Cr3PdB3 [Cmcm]
functional: r2SCAN meta-GGA
resistivity–mean free path product along the worst axis: 61.9 ×10⁻¹⁶ Ω m²